DFT results

W2C [#60] / PET-OMat-S (machine-learned potential) / volume 12.7 Å³ per atom
W2S3Se [#156] / rev-vdW-DF2 / volume 18.6 Å³ per atom
Bi2Te2S [#166], +1.6% biaxial strain in the (0001) plane / PBE+D3(BJ) / strain normal to the (0001) plane -1.904 %
W2GeSi3 [#12], +0.5% uniaxial strain along [100] / PBE / density of states within about 0.4 eV of the Fermi level 0.160 states/eV per atom
Cu2SSe [#156] / PET-OMat-S (machine-learned potential) / formation energy -0.17 eV per atom
Mn2CoGaN [P4/mmm], +2.25% shear strain between [100] and [001] / PET-OMat-S (machine-learned potential) / energy relative to the unstrained cell 1.242 meV/atom / shear stress 1.623 GPa
ZrNb2N3 [#71], -1.2% biaxial strain in the (100) plane / PBE / longest distance from N to its first shell of neighbours 2.297 Å / strain normal to the (100) plane 0.892 %
Ge3Si3N8 [#6], +1% uniaxial strain along [100] / HSE06@PBE / computed band gap 4.55 eV
ScYN2 [#156] / MACE-MPA-0 (machine-learned potential) (remark: doubtful) / lowest optical phonon at the zone centre (negative if imaginary) 47.41 cm⁻¹
K2TaNbO6 [#6], -0.75% biaxial strain in the (001) plane / HSE06@PBE / computed band gap 3.76 eV; vs experiment: unstrained KTa0.5Nb0.5O3 (alloy): band gap 3.6 eV
PtPdAuIn [#25], -1% biaxial strain in the (001) plane / PBEsol / computed band gap 0.00 eV
BaHCl [#129] / PBE / density 4.048 g/cm³ / mean distance to the nearest neighbour 2.871 Å / lattice constant a 4.425 Å / lattice constant c 7.283 Å / mean distance from the Ba site to its 4 nearest neighbours 2.675 Å; vs experiment: density 4.08 g/cm³ (PbClF type, 298 K), a = 4.408, c = 7.202 Å (PbFCl type)